According to DFT-PBEsol, Rb₂UO₄ (Cmmm, no. 65) (remark: without LO-TO splitting) has a highest phonon wavenumber at q = 0 (without LO–TO splitting) of 694 cm^-1.